Crystal, System, Method, Remark, Harmonic freq. (intensity-weighted avg.) [1/cm]
(101) surface of α-cristobalite SiO2 with 4.9 Q³ silanols/nm², "band of the Si-O stretch of OH bonded to Si (mixed with the motion of the slab's own bonds; bend of OH bonded to Si; the higher in wavenumber of 2 such; 2 modes per cell) at the reacting site after the step O-HfBr3* + H2O → O-HfBr2(OH)* + HBr (earlier: HfBr4 binds at O-H and loses Br as HBr), 1.6 nm² surface cell", PBEsol, such values missed their lab check in r2SCAN+rVV10; the product may have lower forms, 945